Q: What does r²SCAN+rVV10 give for 2,2,6,6-tetramethyl-3,5-heptanedione (enol) adsorbed on methylated a-SiO2 slab modeling SiOCH, bearing 2.8 Si-CH3 groups and 1.4 OH groups per nm² (1.45 nm² periodic slab model) (remark: not checked against measurements; one patch of a glass that a learned potential made; the slab may have a lower form)?
A: The non-dissociative adsorption energy (negative if bound) is -1.08 eV.